| Compound | Space group | Method | Remark | Ballistic conductance per unit area across the (001) plane [×10¹⁵ S/m²] | Ballistic conductance per unit area across the (100) plane [×10¹⁵ S/m²] | Ballistic conductance per unit area across the (010) plane [×10¹⁵ S/m²] | Ballistic conductance per unit area across the (110) plane [×10¹⁵ S/m²] | Ballistic conductance per unit area across the (101) plane [×10¹⁵ S/m²] | Ballistic conductance per unit area across the (011) plane [×10¹⁵ S/m²] |
|---|---|---|---|---|---|---|---|---|---|
| YCoGe2 | Cmcm | RPBE | not checked against measurements | 0.692 | 0.590 | 0.309 | 0.579 | 0.656 | 0.677 |